Calculated properties

| Formula | Symmetry | Case | experiment | Method | Result |
|---|---|---|---|---|---|
| Zr₃Cr₂C₂N₃ | I4mm | - | - | HSE | net moment 0.56 μB per atom |
| In₂Ge₂O₇ | C2/m | at a pressure of 9 GPa | In2Ge2O7 (C2/m) at ambient pressure: band gap = 4.43 eV | GLLB-SC | computed band gap 4.71 eV |